## Ru₃Si [P4/mmm], (102) facet, slab: large
BEEF-vdW, on RPBE's structures results
BEEF-vdW adsorption energy of H₂O: -0.37 eV
BEEF-vdW adsorption energy of NH₃: -0.85 eV
ΔE(*H₂O) − ΔE(*NH₃) from DFT with BEEF-vdW: 0.49 eV